DFT results

ordered Hg$_{0.6}$Zn$_{0.4}$Se [Cm, #8], Ag$_\text{Hg}$ (site 2 of 3), 1 in every 9 substituted / MS-B86bl (remark: doubtful: the moment doesn't fit the electron count, so bands are partly filled on this k-mesh) / calculated energy gap between occupied and unoccupied states 0.000 eV
SC16 AsGa, P$_\text{As}$, 1 in every 16 substituted / HSE / calculated energy gap between occupied and unoccupied states 0.074 eV
Hg2SnSiAs4 [I-4], Al substituting for Hg (site 2 of 2), 1 in 8 / HSE / calculated energy gap between occupied and unoccupied states 0.000 eV
double perovskite Cs2NaFeCl6 [Fm-3m], neutral Cl vacancy, 30-atom cell / DD-r2SCANH / calculated energy gap between occupied and unoccupied states 1.498 eV / total spin moment per cell 14 μ_B / maximum local spin moment 4.295 μ_B